First-principles data

| Formula | Space group | Functional | γ$_s$ [J/m2] |
|---|---|---|---|
| rhombohedral Sb$_4$Te$_3$ | R$\bar{3}$m | r²SCAN+D4, for its lowest face | 0.17 |